DFT results

binary-encounter-Bethe (BEB) theory on Hartree-Fock orbitals with an ωB97M-V threshold predicts that gaseous SiMe(OH)2 (name: dihydroxo(methyl)silicon) (remark: not checked against measurements) has a total cross section for ionization by electron impact at 8 eV of 0.0661 Å², a total cross section for ionization by electron impact at 10 eV of 0.362 Å², a total cross section for ionization by electron impact at 12 eV of 0.621 Å², a total cross section for ionization by electron impact at 15 eV of 1.13 Å², a total cross section for ionization by electron impact at 20 eV of 2.96 Å² and a total cross section for ionization by electron impact at 30 eV of 5.89 Å².
binary-encounter-Bethe (BEB) theory on Hartree-Fock orbitals with an ωB97M-V threshold gives gaseous Sc(OMe) (name: methoxoscandium) (remark: not checked against measurements; its ionization threshold is unsure; Hartree-Fock's electronic state may differ from DFT's) a total cross section for ionization by electron impact at 8 eV of 1.31 Å², a total cross section for ionization by electron impact at 10 eV of 2.50 Å², a total cross section for ionization by electron impact at 12 eV of 3.37 Å², a total cross section for ionization by electron impact at 15 eV of 4.59 Å², a total cross section for ionization by electron impact at 20 eV of 6.24 Å² and a total cross section for ionization by electron impact at 30 eV of 8.24 Å².
binary-encounter-Bethe (BEB) theory on Hartree-Fock orbitals with an ωB97M-V threshold gives gaseous Sn(NEtMe)4 (name: tetrakis(ethylmethylamido)tin) (remark: not checked against measurements) a total cross section for ionization by electron impact at 8 eV of 0.105 Å², a total cross section for ionization by electron impact at 10 eV of 0.769 Å², a total cross section for ionization by electron impact at 12 eV of 1.98 Å², a total cross section for ionization by electron impact at 15 eV of 5.32 Å², a total cross section for ionization by electron impact at 20 eV of 14.6 Å² and a total cross section for ionization by electron impact at 30 eV of 29.0 Å².
binary-encounter-Bethe (BEB) theory on Hartree-Fock orbitals with an ωB97M-V threshold predicts that gaseous Zn(MeCp)2 (name: bis(methylcyclopentadienyl)zinc) (remark: not checked against measurements) has a total cross section for ionization by electron impact at 8 eV of 0.146 Å², a total cross section for ionization by electron impact at 10 eV of 1.44 Å², a total cross section for ionization by electron impact at 12 eV of 3.03 Å², a total cross section for ionization by electron impact at 15 eV of 5.59 Å², a total cross section for ionization by electron impact at 20 eV of 11.5 Å² and a total cross section for ionization by electron impact at 30 eV of 20.4 Å².
binary-encounter-Bethe (BEB) theory on Hartree-Fock orbitals with an ωB97M-V threshold predicts that gaseous Mo(C2H4)(CO)4 (name: tetracarbonyl(ethylene)molybdenum) (remark: not checked against measurements; Hartree-Fock's electronic state may differ from DFT's) has a total cross section for ionization by electron impact at 8 eV of 0.0441 Å², a total cross section for ionization by electron impact at 10 eV of 0.804 Å², a total cross section for ionization by electron impact at 12 eV of 1.78 Å², a total cross section for ionization by electron impact at 15 eV of 3.27 Å², a total cross section for ionization by electron impact at 20 eV of 6.50 Å² and a total cross section for ionization by electron impact at 30 eV of 12.8 Å².
binary-encounter-Bethe (BEB) theory on Hartree-Fock orbitals with an ωB97M-V threshold gives gaseous Mo(PhEt)(CO)3 (name: tricarbonyl(ethylbenzene)molybdenum) (remark: not checked against measurements; Hartree-Fock's electronic state may differ from DFT's) a total cross section for ionization by electron impact at 8 eV of 0.382 Å², a total cross section for ionization by electron impact at 10 eV of 1.69 Å², a total cross section for ionization by electron impact at 12 eV of 3.00 Å², a total cross section for ionization by electron impact at 15 eV of 5.22 Å², a total cross section for ionization by electron impact at 20 eV of 10.6 Å² and a total cross section for ionization by electron impact at 30 eV of 19.8 Å².
binary-encounter-Bethe (BEB) theory on Hartree-Fock orbitals with an ωB97M-V threshold predicts that gaseous SnH2(SiH3) (name: dihydrido(silyl)tin) (remark: not checked against measurements) has a total cross section for ionization by electron impact at 8 eV of 0.0264 Å², a total cross section for ionization by electron impact at 10 eV of 0.459 Å², a total cross section for ionization by electron impact at 12 eV of 1.08 Å², a total cross section for ionization by electron impact at 15 eV of 2.67 Å², a total cross section for ionization by electron impact at 20 eV of 5.19 Å² and a total cross section for ionization by electron impact at 30 eV of 8.24 Å².
binary-encounter-Bethe (BEB) theory on Hartree-Fock orbitals with an ωB97M-V threshold predicts that gaseous Mo(NH2)4 (name: tetraamidomolybdenum) (remark: not checked against measurements; Hartree-Fock's electronic state may differ from DFT's) has a total cross section for ionization by electron impact at 8 eV of 0.534 Å², a total cross section for ionization by electron impact at 10 eV of 1.05 Å², a total cross section for ionization by electron impact at 12 eV of 2.03 Å², a total cross section for ionization by electron impact at 15 eV of 3.79 Å², a total cross section for ionization by electron impact at 20 eV of 7.16 Å² and a total cross section for ionization by electron impact at 30 eV of 11.8 Å².
binary-encounter-Bethe (BEB) theory on Hartree-Fock orbitals with an ωB97M-V threshold gives gaseous Ru(CO)3(CNMe) (name: tricarbonyl(methyl isocyanide)ruthenium) (remark: not checked against measurements; Hartree-Fock's electronic state may differ from DFT's) a total cross section for ionization by electron impact at 8 eV of 0.116 Å², a total cross section for ionization by electron impact at 10 eV of 0.703 Å², a total cross section for ionization by electron impact at 12 eV of 1.62 Å², a total cross section for ionization by electron impact at 15 eV of 2.97 Å², a total cross section for ionization by electron impact at 20 eV of 6.08 Å² and a total cross section for ionization by electron impact at 30 eV of 12.0 Å².
binary-encounter-Bethe (BEB) theory on Hartree-Fock orbitals with an ωB97M-V threshold gives gaseous Zn(OH)(Me-amd) (name: (N,N'-dimethylacetamidinato)(hydroxo)zinc) (remark: not checked against measurements) a total cross section for ionization by electron impact at 8 eV of 0.0282 Å², a total cross section for ionization by electron impact at 10 eV of 0.409 Å², a total cross section for ionization by electron impact at 12 eV of 0.838 Å², a total cross section for ionization by electron impact at 15 eV of 2.16 Å², a total cross section for ionization by electron impact at 20 eV of 5.50 Å² and a total cross section for ionization by electron impact at 30 eV of 11.0 Å².
binary-encounter-Bethe (BEB) theory on Hartree-Fock orbitals with an ωB97M-V threshold gives gaseous MoEtCl (name: chloro(ethyl)molybdenum) (remark: not checked against measurements; Hartree-Fock's electronic state may differ from DFT's) a total cross section for ionization by electron impact at 8 eV of 0.0258 Å², a total cross section for ionization by electron impact at 10 eV of 0.287 Å², a total cross section for ionization by electron impact at 12 eV of 0.995 Å², a total cross section for ionization by electron impact at 15 eV of 2.84 Å², a total cross section for ionization by electron impact at 20 eV of 6.04 Å² and a total cross section for ionization by electron impact at 30 eV of 10.3 Å².
binary-encounter-Bethe (BEB) theory on Hartree-Fock orbitals with an ωB97M-V threshold predicts that gaseous TiH2 (name: titanium dihydride) (remark: not checked against measurements; Hartree-Fock's electronic state may differ from DFT's) has a total cross section for ionization by electron impact at 8 eV of 0.0300 Å², a total cross section for ionization by electron impact at 10 eV of 0.271 Å², a total cross section for ionization by electron impact at 12 eV of 0.921 Å², a total cross section for ionization by electron impact at 15 eV of 2.04 Å², a total cross section for ionization by electron impact at 20 eV of 3.38 Å² and a total cross section for ionization by electron impact at 30 eV of 4.75 Å².
binary-encounter-Bethe (BEB) theory on Hartree-Fock orbitals with an ωB97M-V threshold gives gaseous Ti(C5Me5)(OMe)3 (name: trimethoxo(pentamethylcyclopentadienyl)titanium) (remark: not checked against measurements; Hartree-Fock's electronic state may differ from DFT's) a total cross section for ionization by electron impact at 8 eV of 0.0982 Å², a total cross section for ionization by electron impact at 10 eV of 0.989 Å², a total cross section for ionization by electron impact at 12 eV of 1.94 Å², a total cross section for ionization by electron impact at 15 eV of 4.69 Å², a total cross section for ionization by electron impact at 20 eV of 12.6 Å² and a total cross section for ionization by electron impact at 30 eV of 25.1 Å².
binary-encounter-Bethe (BEB) theory on Hartree-Fock orbitals with an ωB97M-V threshold predicts that gaseous GaMe(NMe2)2 (name: bis(dimethylamido)(methyl)gallium) (remark: not checked against measurements) has a total cross section for ionization by electron impact at 8 eV of 0.0711 Å², a total cross section for ionization by electron impact at 10 eV of 0.554 Å², a total cross section for ionization by electron impact at 12 eV of 1.27 Å², a total cross section for ionization by electron impact at 15 eV of 2.91 Å², a total cross section for ionization by electron impact at 20 eV of 7.40 Å² and a total cross section for ionization by electron impact at 30 eV of 14.2 Å².
binary-encounter-Bethe (BEB) theory on Hartree-Fock orbitals with an ωB97M-V threshold predicts that gaseous W(C2H4)(CO)5 (name: pentacarbonyl(ethylene)tungsten) (remark: not checked against measurements; its ionization threshold is unsure; Hartree-Fock's electronic state may differ from DFT's) has a total cross section for ionization by electron impact at 8 eV of 0.0564 Å², a total cross section for ionization by electron impact at 10 eV of 0.981 Å², a total cross section for ionization by electron impact at 12 eV of 2.07 Å², a total cross section for ionization by electron impact at 15 eV of 3.67 Å², a total cross section for ionization by electron impact at 20 eV of 7.06 Å² and a total cross section for ionization by electron impact at 30 eV of 14.1 Å².
binary-encounter-Bethe (BEB) theory on Hartree-Fock orbitals with an ωB97M-V threshold gives gaseous TaF2(NH2) (name: amidodifluorotantalum) (remark: not checked against measurements; Hartree-Fock's electronic state may differ from DFT's) a total cross section for ionization by electron impact at 8 eV of 0.217 Å², a total cross section for ionization by electron impact at 10 eV of 0.831 Å², a total cross section for ionization by electron impact at 12 eV of 1.36 Å², a total cross section for ionization by electron impact at 15 eV of 2.17 Å², a total cross section for ionization by electron impact at 20 eV of 3.51 Å² and a total cross section for ionization by electron impact at 30 eV of 5.98 Å².